Computed values

- O impurity at the bcc-Mo Σ11(332)[1-10] STGB, substituting for Mo 0.9 Å from the boundary plane, one solute atom per 0.93 nm²: r²SCAN (remark: this method missed its lab check; the solute relaxes over 1 Å off that site) segregation energy relative to an interstitial site in bulk Mo (negative = favorable segregation) -1.14 eV